Simulation summary

Compound	Space group	System	Method	Remark	Result
the gas-phase ion-pair formation e⁻ + PO2I → PO2⁻ + I⁺ + e⁻	-	-	r2SCAN-D4//ωB97X-D3(BJ)	not checked against measurements	thermochemical threshold energy at 0 K 9.46 eV
CHNH(ads) → CNH(ads) + H(ads) on Si-terminated IrSi(011) (axes b < a < c)	-	-	RPBE//rev-vdW-DF2	-	activation barrier from the adsorbed reactant 1.20 eV
CoSi2	Fm-3m	Mo on Si's site	r²SCAN	-	relaxation volume (192-site supercell) 6.1 Å³; distance from the defect atom to the nearest Co atom 2.32 Å; Bader charge of the Mo defect atom 0.80 e
OH-terminated amorphous SiO2 (4.1 OH nm⁻²)	-	reaction [C2H3O2]* + Mo(NtBu)2(NMe2)2 → NMe2* + [C2H3O2]Mo(NtBu)2(NMe2) (Mo(NtBu)2(NMe2)2 = bis(tert-butylimido)bis(dimethylamido)molybdenum) at a full inhibitor layer of acetic acid (bound by AcOH + OH* → C2H3O2* + H2O; 3.4 per nm²), 1.45 nm² cell	r2SCAN+rVV10	not checked against measurements; one patch of a glass that a learned potential made; the slab has a lower form	reaction energy (from the separated reactants to the adsorbed products) -0.85 eV; reaction energy (from the separated reactants to the separated products) 0.14 eV
a-Si3N4 with 4.3 NH2/nm² and 4.3 NH/nm²	-	HfCl4 adsorbed on a full inhibitor layer of pivalic acid (bound by tBuCOOH + NH2* → C5H9O2* + NH3; 3.4 per nm²), less one molecule per cell,, 1.16 nm² cell, gas at 10 Pa	transition-state theory on HSE06-D3(BJ)//r2SCAN+rVV10	not checked against measurements; one patch of a glass that a learned potential made; the slab has a lower form; with estimated vibrations	log10 of the equilibrium fractional coverage by the intact molecule, ignoring reactions (250 °C) -0.6
amorphous Sn–Zn mixed oxide, Sn:Zn = 1:1 in at.%	-	-	HISS	a learned potential made the glass; not checked against measurements; larger cells give narrower gaps	calculated gap with tail states 3.26 eV
wurtzite-type GaN with zinc substituted on 6.25% and tungsten on 2.08% of the cation sites	-	stress-free, one quasi-random Ga44Zn3WN48 cell	r²SCAN	not checked against measurements	lattice constant a 3.196 Å; lattice constant c 5.196 Å
electron capture by gaseous Ga(O2CH)3 with loss of O2CH and rearrangement of the resulting Ga(O2CH)2⁻ ion	-	-	r2SCAN-D4//ωB97X-D3(BJ)	not checked against measurements	thermochemical threshold energy at 0 K 1.80 eV
4H-CSi	-	carbon self-interstitial (C_i), 4H polytype, charge 0, spin 1, about Cs symmetry, nucleus: Si with 4 C at 1.78 to 1.88 Å, 2.56 Å from the atom with the most spin	DD-PBE0 on HSE06 geometries	-	net spin on the atom (in its Voronoi cell) 0.079 electrons
Ti(C2H5)F3* ⟶ Ti(C2H4)F3* + H* at the Al-terminated (110) facet of γ-phase TiAl	-	-	r2SCAN+rVV10//rev-vdW-DF2	the same calculation in rev-vdW-DF2 missed its lab check; the barrier may be too low, as DFT didn't follow the whole path; the slab's lower magnetic state isn't used	activation barrier from the adsorbed reactant 0.80 eV
clean TiN (100) facet	-	reaction APTES → Si(OEt)2(C3H8N)* + OEt* (APTES = (3-aminopropyl)triethoxysilane), 1.16 nm² cell	r2SCAN+rVV10	not checked against measurements; the product is barely a minimum	reaction energy (from the separated reactants to the adsorbed products) -2.12 eV
cyclo[CH(CH2CH3)CH2CH2CH2CH2CH2] adsorbed on Mo(321)	-	-	rev-vdW-DF2	this method missed its lab check	adsorption energy (negative if bound) -0.95 eV; formation energy (against CH4(g) and H2(g)) 4.05 eV
gaseous YCl2(SH)	-	name: dichloro(sulfanyl)yttrium	ωB97X-D3(BJ)	-	Y-Cl distance (center to ligand) 2.437 Å; Y-S distance 2.522 Å; Cl-Y-Cl angle 124 degrees; smallest Cl-Y-S angle 117 degrees; largest Cl-Y-S angle 119 degrees
surface reaction IrCl(ads) + H(ads) → Ir(ads) + HCl(ads) on IrAl(110), Al/Ir-terminated	-	-	r2SCAN+rVV10//rev-vdW-DF2	this method puts whole depositions too far uphill	reaction energy (each species adsorbed separately) 2.16 eV
gaseous Ru(CO)(PH3)⁺	-	doublet, cation of: carbonyl(phosphine)ruthenium	PBE0-D3(BJ)//ωB97X-D3(BJ)	-	electronic energy of the quartet relative to the doublet 0.31 eV
interstitial O at the 180° domain wall on (010) in polar orthorhombic (Pca21) HfO2	-	with the tetragonal pattern reversed and the polar layers in register, which is locally Pbca, charge -2, defect at (0, 0, 0.5) of the non-polar parent's cell, one defect per 53 Å² of wall	LDA on r2SCAN+rVV10 geometries	not checked against measurements; the defect partly reverses its neighbours; the defect changes its form as the wall passes; uncorrected for its images' field, which can attract the wall	size of its energy difference between the two domains 0.000 eV
gaseous Re(OH)4	-	name: tetrahydroxorhenium	binary-encounter-Bethe (BEB) theory on Hartree-Fock orbitals with an ωB97M-V threshold	not checked against measurements; its ionization threshold is unsure; Hartree-Fock's electronic state may differ from DFT's	total electron-impact ionization cross section at 10 eV 0.105 Å²; total electron-impact ionization cross section at 12 eV 0.319 Å²; total electron-impact ionization cross section at 15 eV 0.936 Å²; total electron-impact ionization cross section at 20 eV 2.99 Å²; total electron-impact ionization cross section at 30 eV 6.56 Å²; total electron-impact ionization cross section at 50 eV 9.92 Å²
rock-salt MgO	-	phosphorus-for-oxygen substitution (PO), charge +1, spin 1, about D3d symmetry, nucleus: O with 6 Mg at 2.08 to 2.10 Å, 5.95 Å from the atom with the most spin, mean of 6 alike	r2SCAN on HSE06 geometries	-	quadrupole coupling eQVzz/h of ¹⁷O 0.05 MHz; net spin on the atom (in its Voronoi cell) 0.004 electrons
direct dissociation of CF* to adsorbed C and adsorbed F over Ir(111)	-	-	harmonic transition-state theory on optB88-vdW//rev-vdW-DF2	the same calculation in rev-vdW-DF2 missed its lab check on barriers	log10 of the forward rate constant in s⁻¹ (200 °C) -3.2; log10 of the forward rate constant in s⁻¹ (300 °C) -0.3; log10 of the forward rate constant in s⁻¹ (400 °C) 1.7; log10 of the backward rate constant in s⁻¹ (300 °C, per site at unit coverages) 4.0
gaseous SnH3(SiMe3)	-	name: trihydrido(trimethylsilyl)tin	binary-encounter-Bethe (BEB) theory on Hartree-Fock orbitals with an ωB97M-V threshold	not checked against measurements	total electron-impact ionization cross section at 70 eV 17.1 Å²; total electron-impact ionization cross section at 100 eV 16.1 Å²; total electron-impact ionization cross section at 200 eV 12.2 Å²; total electron-impact ionization cross section at 500 eV 6.90 Å²; total electron-impact ionization cross section at 1000 eV 4.12 Å²
hexagonal wurtzite GaN containing scandium on 50% of cation sites, arranged as whole columns along [0001]	-	stress-free, Ga24Sc24N48 cell, uniform polarization reversal through the layered hexagonal structure	r2SCAN+rVV10	-	spontaneous polarization (half the charge switched along c) 103.1 μC/cm²; mean travel of the anions relative to the cations 1.059 Å; effective charge of an anion over its travel -3.08 e
pyrite-type As2Ni	-	r2SCAN structure	LAK + Boltzmann transport with a constant mean free path	the same calculation in r2SCAN missed its lab check	ordinary weak-field Hall coefficient at 295 K (negative if electron-like) 34.6 ×10⁻¹⁰ m³/C
underdense amorphous InGaZnO4 of density 5.53 g/cm³	-	Zn atom (bonded to 4 O; 3.45 Å from the defect) at an O vacancy holding one H (charge +1; as H on metal; the missing O was bonded to 1 Ga and 2 Zn; nearest metals Ga at 1.7 Å, Zn at 1.8 Å, Zn at 2.4 Å, Zn at 3.3 Å and Zn at 3.4 Å)	LAK on r2SCAN geometries	such values missed their lab check; a learned potential made the glass	quadrupole coupling C_Q of ⁶⁷Zn 32.8 MHz
cubic Si	Fd-3m	Hf_Si at the ISF on the (111) plane, charge 0	HSE06 on r2SCAN geometries (VASP)	not checked against measurements; a lower structure may be missing	segregation energy (on the site nearest the fault plane, negative if bound) -0.321 eV; segregation energy (on the lowest site near the fault, negative if bound) -0.342 eV